Simulation summary

- V3Si(100) on Ba2ZnBi2(010): r2SCAN+rVV10 with HSE06 band edges (remark: this method failed a lab check: a barrier's change between two metals on one substrate) electron barrier 0.12 eV, hole barrier -0.09 eV
- Tb(10-10) on Ba2ZnO3(001): r2SCAN+rVV10 with HSE06 band edges (remark: this method failed a lab check: a barrier's change between two metals on one substrate; 4f levels left out) electron barrier 0.51 eV, hole barrier 3.96 eV